Computed values

| crystal | case | functional | remark | O K-edge absorption onset at a cross section of 0.25 Mb [eV] | centroid energy of the O K-edge absorption spectrum between 528 and 548 eV [eV] | E_peak (O K-edge XAS, peak 1 of 3) [eV] | photon energy of O K-edge absorption peak 2 of 3 [eV] | energy position of peak 3 of 3 in the O K-edge absorption spectrum [eV] |
|---|---|---|---|---|---|---|---|---|
| a-InGaZnO4 (cooling rate 270 K/ps) | O atom (neighbours Zn at 1.87 Å (which has 3 O), Ga at 1.94 Å (5 O), In at 2.18 Å (6 O), Ga at 2.20 Å (5 O); 2.79 Å from the defect) at an O vacancy (charge +2; the missing O was bonded to 1 Ga and 2 Zn; nearest metals Zn at 2.2 Å, Zn at 2.4 Å, Ga at 2.5 Å, Ga at 2.7 Å and Ga at 2.7 Å), 1 eV broadening, energy scale calibrated to ZnO's measured peak | r2SCAN with half a core hole | such values missed their lab check; a learned potential made the glass; includes a lasting rearrangement of the glass | 532.20 | 538.71 | 536.5 | 538.6 | 541.8 |